Compound; Space group; System; Theory; Remark; Semilocal electron affinity [eV]; Semilocal ionisation energy [eV]; expt.
Li2ZrS3 (001) surface; C2/m; -; r²SCAN+rVV10; about 1.3 eV more on a face of like energy; 2.81; 4.55; -
MgHfN2 (001) surface; I4_1/amd; -; r²SCAN; -; 3.24; 4.43; -
NaScSi2O6 (110) surface; C2/c; -; r²SCAN; -; 1.75; 7.41; -
BaSr3Ti4O12 (001) surface; P4/mmm; -; r²SCAN+rVV10; "from the mean of two faces 3.5 eV apart; the crystal distorts in a learned potential"; 2.58; 4.81; -
CsK2Sc(PO4)2 (0001) surface; P-3m1; -; r²SCAN+rVV10; -; 0.67; 5.46; -
CdSiN2 (100) surface; Pna2_1; -; r²SCAN+rVV10; -; 3.59; 5.59; -
Ca4ZnO5 (130) surface; I4; -; r²SCAN+rVV10; -; 0.63; 4.53; -
olivine-type Mn2GeSe4 (100) surface; -; -; r²SCAN+rVV10; -; 5.07; 5.58; -
HgAs2 (0001) surface; P-3m1; -; r²SCAN+rVV10; -; 4.39; 4.84; -
Ag2InGaTe4 (101) surface; I-4; -; r²SCAN+rVV10; -; 4.31; 5.12; -
2H-GaS (0001) surface; -; -; r²SCAN+rVV10; -; 3.95; 5.67; GaS (P63/mmc): ionisation energy 6.5 eV
Ba2MgTi3O9; P4/mmm; (001) surface; r²SCAN+rVV10; "a learned potential puts a cut that couldn't be used 0.29 J/m² lower; the crystal distorts in a learned potential"; 4.58; 6.78; -
InGa2AlO6 (110) surface; C2/c; -; r²SCAN; about 0.4 eV more on a face of like energy; 4.37; 7.12; -
CuNb3O8 (111) surface; C2/m; -; r²SCAN+rVV10; a learned potential puts a cut that couldn't be used 0.19 J/m² lower; 5.20; 6.03; -
LiScS2; R-3m; (0001) surface; r²SCAN+rVV10; about 1.3 eV more on a face of like energy; 2.56; 4.39; -
LaCoN3 (001) surface; C2/m; -; r²SCAN+rVV10; about 1.4 eV less on a face of like energy; 4.06; 4.72; -
Suzuki-type Li6MgCl8; Fm-3m; (100) surface; r²SCAN+rVV10; -; 0.56; 7.52; -
AsSe2 (001) surface; C2; -; r²SCAN+rVV10; -; 4.17; 4.98; -
Ga2TeS; P3m1; (0001) surface; r²SCAN+rVV10; from the mean of two unlike faces; 4.02; 5.01; -
Cs2NaAlP2; Ibam; (010) surface; r²SCAN+rVV10; -; -0.27; 1.49; -
CaMg5O6 (131) surface; C2/m; -; r²SCAN; -; -0.33; 5.04; -
NaPb2IO6; P21/c; (100) surface; r²SCAN+rVV10; -; 1.54; 5.07; -
Ca2TiO4; Pbam; (111) surface; r²SCAN; the crystal distorts in a learned potential; 1.75; 4.86; -
Ag2CdGeTe2Se2 (100) surface; C2; -; r²SCAN+rVV10; -; 4.54; 4.94; -